Crystal & Space group & System & Theory & Remark & Enthalpy of formation [eV per atom] \\
\hline
Sc4AsTeSeS & Imma & Imma order with 50% unlike pairs & HSE & doubtful: it includes the strain energy of another functional's geometry & -1.7 \\
NbW$_2$MoSe$_8$ & P3m1 & - & rVV10 & - & -0.6 \\
Y$_2$ScInN$_4$ & Pmm2 & - & PET-OMat-S (machine-learned potential) & - & -1.3 \\
CuAlSeS & P$\bar{4}$ & - & GGA-PBEsol & - & -0.7 \\
RuPt3Al4 & P4/mmm & - & r²SCAN & - & -1.0 \\
Ca1 N1 O2 Ta1 & I4/mcm & - & LAK & - & -2.7 \\
CsKCdPb & Ama2 & - & GGA-PBEsol & - & -0.2 \\
Hf$_3$Zr$_3$PtSb$_2$ & P$\bar{6}$2m & - & PET-MAD-S 1.6 (machine-learned potential) & - & -0.8 \\
AuAgNi2In & R3m & - & GGA-PBEsol & - & 0.2 \\
CoAg$_4$Cu$_5$ & P3m1 & - & MS-PBEl & doubtful: it includes the strain energy of another functional's geometry & 0.2 \\
Hf2FeCu3Al2 & P3m1 & - & r²SCAN & - & -0.2 \\
Ti$_4$FeC$_2$N$_3$ & R3m & - & AM05 & - & -1.1 \\